Simulation summary

ordered Cd0.4Zn0.6O (space group I-4m2, tetragonal) | GGA-PBEsol (remark: without LO-TO splitting) | highest Γ-point phonon frequency 508 cm⁻¹